We ran DD-PBE0 on interstitial F in a non-crystalline In-Ga-Zn mixed oxide (In:Ga:Zn = 2:3:1 by moles of metal) (site of a threefold-coordinated fluoride anion at charge -1, F bound to Ga at 1.90 Å and In at 2.32 and 2.39 Å, E_F at the bottom of the conduction band, with respect to ½F2) (remark: a learned potential made the glass; not checked against measurements; one site in one model) and found that its defect formation energy E^f[X^q] for q = -1 is -3.18 eV.
We ran r2SCAN+rVV10 on the reaction HfCp(NMe2)3 → Hf(C5H5)(NMe2)2* + NMe2* (opening one of the surface's Si-O bonds; HfCp(NMe2)3 = (cyclopentadienyl)tris(dimethylamido)hafnium) on dried amorphous SiO2 surface exposing strained Si sites (free OH density 1.4 nm⁻²) (simulation cell cross-section 1.45 nm²) (remark: this method missed its lab check on barriers; a lower path may exist; an unconfirmed saddle; one patch of a glass that a learned potential made; the slab has a lower form) and found that its transition-state energy relative to the separated reactants is -2.31 eV.